Calculated properties

According to MEAM (force field), Ti5Co [No. 166] (remark: doubtful: it relaxed to a cell whose proportions differ from the given one's by over 8%) has a speed of sound (shear waves, polycrystal) of 3.394 km/s and a Debye temperature (elastic) of 446.2 K.

At the MACE-MPA-0 (machine-learned potential) level, Na4SeSO8 [No. 22] shows a speed of sound (shear waves, polycrystal) of 2.687 km/s and a Debye temperature (elastic) of 369.2 K.

According to LDA, InGaS3 [No. 161] has a speed of sound (shear waves, polycrystal) of 2.289 km/s and a Debye temperature (elastic) of 285.6 K.

At the MACE-MPA-0 (machine-learned potential) level, CdMgZnO3 [No. 8] shows a speed of sound (shear waves, polycrystal) of 2.471 km/s and a Debye temperature (elastic) of 346.4 K.

At the GFN1-xTB (tight binding) level, Ga2Al2AsP3 [No. 42] shows a speed of sound (shear waves, polycrystal) of 3.207 km/s and a Debye temperature (elastic) of 378.7 K.

At the MACE-MPA-0 (machine-learned potential) level, YScAl2N4 [No. 1] shows a speed of sound (shear waves, polycrystal) of 4.492 km/s and a Debye temperature (elastic) of 655.9 K.

According to PET-OMAD-S (machine-learned potential), PdPt3As8 [No. 148] has a speed of sound (shear waves, polycrystal) of 2.681 km/s and a Debye temperature (elastic) of 339.6 K.

At the PBEsol level, TiSiO4 [Cmmm] shows a speed of sound (shear waves, polycrystal) of 5.934 km/s and a Debye temperature (elastic) of 939.6 K.

According to PBE+D3, Al4MgZnO8 [No. 216] has a speed of sound (shear waves, polycrystal) of 4.848 km/s and a Debye temperature (elastic) of 754.3 K.

At the PET-OMAD-S (machine-learned potential) level, SnSi3Ge4 [P-43m] shows a speed of sound (shear waves, polycrystal) of 2.746 km/s and a Debye temperature (elastic) of 321.2 K.

According to PET-OMat-S (machine-learned potential), Mn3ZnS4 [Pm-3m] has a speed of sound (shear waves, polycrystal) of 3.065 km/s and a Debye temperature (elastic) of 390.9 K.

According to PET-MAD-S 1.6 (machine-learned potential), SnSi5C6 [No. 6] has a speed of sound (shear waves, polycrystal) of 6.208 km/s and a Debye temperature (elastic) of 909.2 K.

According to SevenNet-0 (machine-learned potential), CaMg3Te8 [R-3] has a speed of sound (shear waves, polycrystal) of 1.136 km/s and a Debye temperature (elastic) of 121.6 K.

According to MACE-MPA-0 (machine-learned potential), Fe2RuCo3Ni6 [No. 8] has a speed of sound (shear waves, polycrystal) of 3.119 km/s and a Debye temperature (elastic) of 461.1 K.

At the MACE-MPA-0 (machine-learned potential) level, LuInAl2O6 [No. 146] shows a speed of sound (shear waves, polycrystal) of 3.574 km/s and a Debye temperature (elastic) of 539.8 K.

According to PET-OMat-S (machine-learned potential), Zn6WTeN8 [Pm] has a speed of sound (shear waves, polycrystal) of 3.136 km/s and a Debye temperature (elastic) of 445.3 K.

According to PBEsol, YSc3In4Al4N12 [No. 156] has a speed of sound (shear waves, polycrystal) of 4.388 km/s and a Debye temperature (elastic) of 653.8 K.

At the PET-OMAD-S (machine-learned potential) level, CaCu2Pt3 [Cmmm] shows a speed of sound (shear waves, polycrystal) of 2.188 km/s and a Debye temperature (elastic) of 287.2 K.

At the MACE-MPA-0 (machine-learned potential) level, Zr2AlRu3 [No. 164] shows a speed of sound (shear waves, polycrystal) of 3.394 km/s and a Debye temperature (elastic) of 444.9 K.

According to PBEsol, Ca6Ge2SO [No. 12] has a speed of sound (shear waves, polycrystal) of 2.797 km/s and a Debye temperature (elastic) of 323.5 K.

At the MACE-MPA-0 (machine-learned potential) level, Mg2CdSe2S [No. 36] shows a speed of sound (shear waves, polycrystal) of 2.116 km/s and a Debye temperature (elastic) of 236.5 K.

At the PBEsol level, Ba2WTeO8 [No. 82] shows a speed of sound (shear waves, polycrystal) of 2.024 km/s and a Debye temperature (elastic) of 265.0 K.

At the PET-OMat-S (machine-learned potential) level, Hf2ZrSn3N8 [C2/m] shows a speed of sound (shear waves, polycrystal) of 3.446 km/s and a Debye temperature (elastic) of 478.2 K.

At the PET-OMat-S (machine-learned potential) level, Cd4SeS2Te [No. 6] shows a speed of sound (shear waves, polycrystal) of 1.650 km/s and a Debye temperature (elastic) of 179.0 K.